{"compound": "C1 N1 Nb1 Zr1", "space_group": "P3m1", "system": "zirconium-site hafnium (Hf_Zr) (site 3 of 3), substituted fraction x = 1/12", "method": "HSE", "density of states within about 0.4 eV of the Fermi energy [states/eV per atom]": 0.191}
{"compound": "Al7 Ti1", "space_group": "Fm-3m", "system": "neutral aluminum-on-titanium antisite (Al_Ti), 32-atom host supercell", "method": "GGA-PBEsol", "density of states within about 0.4 eV of the Fermi energy [states/eV per atom]": 0.549}
{"compound": "Rh3 W1", "space_group": "P63/mmc", "system": "rhodium-site arsenic (As_Rh), substituted fraction x = 1/18", "method": "r²SCAN", "density of states within about 0.4 eV of the Fermi energy [states/eV per atom]": 0.751}
{"compound": "LaCu2GaGe", "space_group": "P4/nmm", "system": "Al substituting for Ga, 12.5% Al", "method": "N12", "density of states within about 0.4 eV of the Fermi energy [states/eV per atom]": 0.448}